PBEsol ΔSCF on r2SCAN geometries predicts that an Au-on-Si substitution in α-quartz silicon(IV) oxide (charge -3, atom: O with 1 Si at 1.54 Å, 2.6 Å from the defect) (remark: such values missed their lab check) has a core-level O 1s binding-energy shift (relative to the perfect crystal) of -6.18 eV.
HSE06 gives substitutional Ca in germanium (using elemental reference phases for the atomic chemical potentials) (remark: an unsure finite-size correction; not converged with the cell's size; not checked against measurements) a formation energy with Fermi level at valence band top (charge 0) of 2.27 eV.
ωB97M-V//PBE0-D3(BJ) gives the gas-phase reaction CoCp(cod) + NH3 → Co(NH2)(cod) + CpH (cod: 1,5-cyclooctadiene) (remark: not checked against measurements; the products need a change of spin; the barrier from the reactants' complex may be much higher) an activation enthalpy at 298 K (one step, from separated reactants) of 209.3 kJ/mol, a Gibbs energy of activation at 298 K and 1 bar (one step, from separated reactants) of 252 kJ/mol, a Gibbs energy of activation at 500 K and 1 bar (one step, from separated reactants) of 282 kJ/mol and a Gibbs energy of activation at 700 K and 1 bar (one step, from separated reactants) of 312 kJ/mol.
r2SCAN+rVV10//rev-vdW-DF2 predicts that the reaction Ta((CH3)3CN)(N(CH3)2)2(NH3)* → Ta((CH3)3CN)(N(CH3)2)2* + NH3* on N-terminated ε-TaN(10-11) (remark: the same calculation in rev-vdW-DF2 missed its lab check) has an activation barrier from the adsorbed reactant of 0.42 eV.
LAK on r2SCAN geometries gives an In atom (neighbours O at 2.08, 2.13, 2.13 and 2.27 Å; H at 1.84 Å; nearest metal In at 3.31 Å; 1.84 Å from the defect) at an O vacancy holding one H (charge +1; as H on metal; the missing O was bonded to 4 In; nearest metals In at 2.1 Å, In at 2.2 Å, In at 2.3 Å, In at 2.6 Å and In at 3.5 Å) in amorphous In-Ga-Zn oxide (In:Ga:Zn = 10:1:1) (remark: such values missed their lab check, which had only other elements; a learned potential made the glass) a quadrupole coupling C_Q of ¹¹⁵In of 72 MHz and a field-gradient asymmetry η of 0.45.
r2SCAN+rVV10 gives monoclinic (P21/c) Hf0.5Zr0.5O2 with Al on 12.5% and Ce on 6.25% of cation sites and compensating vacancies on 3.12% of O sites (unstressed, disorder represented by a single Hf13Zr13Al4Ce2O62 quasirandom cell) (remark: not checked against measurements) an energy relative to the polar Pca21 phase of -39.1 meV per formula unit.
RPBE//rev-vdW-DF2 gives the reaction CH3CH* → CH3C* + H* on Si-terminated Mo5Si3(110) (remark: not checked against measurements) a reaction energy (each species adsorbed separately) of -0.13 eV.
r2SCAN+rVV10 predicts that wurtzite AlN co-doped with Mg (8.33% of cation sites) and Sn (8.33% of cation sites) (fully relaxed, single Al40Mg4Sn4N48 SQS, single domain) (remark: not checked against measurements) has a piezoelectric constant e33 of 1.64 C/m², a piezoelectric constant e31 of -0.64 C/m², a piezoelectric constant e15 of -0.36 C/m² and a piezoelectric constant e31,f of a clamped film of -1.16 C/m².
r²SCAN gives the Shockley partial with its Burgers vector at 30° to the dislocation line in indium monophosphide (F-43m, no. 216) (Burgers vector 1/6⟨112⟩, line along ⟨110⟩, glide plane (111), core structure: glide set, with its core atoms paired along the line, dipole array with cores 20 Å apart) (remark: not checked against measurements) a shortest In-P bond (at the P core) of 2.51 Å, a longest In-P bond (at the P core) of 2.68 Å and a P-P bond length (at the P core) of 2.24 Å.
RPBE//rev-vdW-DF2 predicts that the reaction CH3CNHCH* → CH3CNHC* + H* on Ru(0001) has an activation barrier from the adsorbed reactant of 0.66 eV.
ωB97M-V//ωB97X-D3(BJ) predicts that the gas-phase dissociative electron attachment e⁻ + HO2 → OH⁻ + O (parent molecule: hydroperoxyl radical) (remark: not checked against measurements) has a thermochemical threshold energy at 0 K of 1.17 eV.
ωB97M-V/SMD//B3LYP-D4 predicts that breaking of the Si–O bond in the SiO2 model compound Si(OH)3-OSiH3 by HF combined with H3PO4 under aqueous conditions (associative reaction path, 1 M etchant as a preformed complex, 3 added explicit waters) (remark: this method missed its lab check) has a Gibbs energy of the reactant complex relative to the separated reactants (25 °C) of 18.7 kJ/mol, a Gibbs energy of the first transition state relative to the separated reactants (Si-F forms, 25 °C) of 52.0 kJ/mol, a Gibbs energy of the first intermediate relative to the separated reactants (adduct, 25 °C) of 33.7 kJ/mol, a Gibbs energy of the second intermediate relative to the separated reactants (adduct, 25 °C) of 43.2 kJ/mol and a Gibbs energy of the product complex relative to the separated reactants (25 °C) of 25.0 kJ/mol.
DD-PBE0 predicts that a substitutional nitrogen impurity (N_O) in an amorphous oxide of In and Ga in the atomic ratio 1:1 (O site, original bond lengths 1.83 Å (Ga), 2.09 Å (In), 2.10 Å (In), Fermi energy at the CBM, relative to ½N2 and ½O2) (remark: a learned potential made the glass; not checked against measurements, and a related check on crystals missed; one site in one model) has a formation energy (charge -1) of 3.87 eV.
HSE06 predicts that the B vacancy next to an interstitial H atom in h-boron nitride (at the measured lattice, charge 0, spin 1, about C2v symmetry, nucleus: N with 2 B at 1.40 Å, with the most spin, mean of 2 alike) has a net p spin on the atom (in its PAW sphere) of 0.557 electrons.
DLPNO-CCSD(T)/CBS//B3LYP-D4 plus ωB97M-V/SMD solvation predicts that the aqueous-phase reaction of Sc(OH)2(OSc(OH)2(H2O))(H2O) with HCl to give ScCl(OH)2(H2O) and Sc(OH)3(H2O) (un-ionized molecules at 1 M in pure water, without explicit solvation) (remark: checked against only a few measurements) has a Gibbs energy of reaction at 25 °C of -35.0 kJ/mol.
ωB97X-D3(BJ) predicts that gaseous SO⁺ (doublet, cation of: sulfur monoxide) has a zero-point energy of 0.089 eV and a harmonic wavenumber of 1441 cm-1.